At the rev-vdW-DF2 level, Mg2ScAg (No. 216) shows a density of electronic states g(E) within roughly 0.2 eV on either side of the Fermi level of 0.597 states/eV per atom and an average Fermi velocity of 4.459 10⁵ m/s.